Crystal, Space group, Case, Functional, Electron affinity (EA) [eV]
InAlN2, P3m1, "(11-20) surface plane, 4.9 Å thin film", PBEsol+D3, 4.4